DFT results

Calculations on Pt6SnPb5 [R32] (-2.25% biaxial strain in the (0001) plane, other dimensions held) with PET-MAD-S 1.6 (machine-learned potential) (remark: without LO-TO splitting) yield a top zone-centre optical mode of 176 cm-1.

With MACE-MPA-0 (machine-learned potential), we obtain for Cu2ZnSiS2Se2 [Fmm2] ((001) biaxial strain, ε = -1%) (remark: without LO-TO splitting) a top zone-centre optical mode of 424 cm-1.